[r2SCAN on r2SCAN+rVV10 geometries] Mo(110), with half a layer of O in threefold hollows (2×1), surface Mo atom (bonded to O and 10 Mo, and to O and Mo of the adsorbate; 1.3 Å below the adsorbate-free surface's top heavy atom) beside intact adsorbed MoO2Cl2, coverage 0.89 per nm² (remark: partly dissociated, with a bond stretched by over 18%): Bader atomic charge q(Mo) in the electronic ground state = 0.49 e, atoms-in-molecules (AIM) charge on Mo with the core vacancy present and its charge counted = 0.02 e